Compound; Symmetry; Case; Method; Remark; Highest phonon wavenumber at q = 0 (without LO–TO splitting) [cm⁻¹]
rhombohedral BaGa2B2O7; R32; -; SevenNet-l3i5 (machine-learned potential); without LO-TO splitting; 1190
monoclinic Lu6As2PSb3; C2/m; on the lattice of La6As2PSb3; MACE-MPA-0 (machine-learned potential); without LO-TO splitting; 181
tetragonal La2Zr2O5Te2; I4/mmm; -; PBEsol; without LO-TO splitting; 800
monoclinic In2Ga2AsSbP2; Pm; at 2 GPa; HSE06; without LO-TO splitting; 373
hexagonal CsBaCO3F; P-6m2; -; PBEsol; without LO-TO splitting; 1405
monoclinic RhAlCl6; C2; -; LDA; without LO-TO splitting; 396
Y2CuZnP2O2; P-4m2; -; MACE-MPA-0 (machine-learned potential); without LO-TO splitting; 494
γ-SrRh2As2; -; +3.6% uniaxial strain along [001], other dimensions held; PBEsol; without LO-TO splitting; 246
triclinic GaBrCl2; P1; on the lattice of InBrCl2; HSE06+D3; without LO-TO splitting; 293
trigonal AlBP2; P3m1; at 3 GPa; r²SCAN; without LO-TO splitting; 716
monoclinic Cd2ZnSe3; Cc; -; PBEsol; without LO-TO splitting; 211
MgGeP2; I-42d; +0.75% shear strain between [100] and [001]; MACE-MPA-0 (machine-learned potential); without LO-TO splitting; 340
tetragonal TaTe4; P4/mcc; -0.8% uniaxial strain along [001]; PET-OMAD-S (machine-learned potential); without LO-TO splitting; 184
orthorhombic BaCa; Cmmm; on the lattice of BaSr; WC; without LO-TO splitting; 116
monoclinic GeBiTe2Se; C2; -; HSE06+D3(BJ); without LO-TO splitting; 312
monoclinic Au3Ag2; C2/m; at 4 GPa; PBEsol; without LO-TO splitting; 170
rhombohedral Hf2Cr3Mn; R-3m; +1.2% uniaxial strain along [11-20]; PBEsol; without LO-TO splitting; 359
trigonal Sn3Ge8Pb; P3m1; -1.5% biaxial strain in the (11-20) plane; MACE-MPA-0 (machine-learned potential); without LO-TO splitting; 236
tetragonal VGeSb; I4mm; -; LDA; without LO-TO splitting; 234
η-AuSn4; Ccce; -0.8% uniaxial strain along [001]; PBEsol; without LO-TO splitting; 141
rhombohedral Lu2PbI2; R-3m; -2.25% biaxial strain in the (0001) plane, other dimensions held; rVV10; without LO-TO splitting; 140
orthorhombic Ga3AlPAs3; Pmm2; +0.5% biaxial strain in the (001) plane; PBEsol; without LO-TO splitting; 412
cubic Na3SeO4F; P-43m; -; PBEsol; without LO-TO splitting; 845
tetragonal Hf2Ge; I4/mcm; +1% uniaxial strain along [110]; r²SCAN; without LO-TO splitting; 250